Simulation summary

[PET-OMat-S (machine-learned potential)] cubic RuSrO3 (Pm-3m, cubic), at 5 GPa: enthalpy relative to the Cmcm structure = 8.780 meV/atom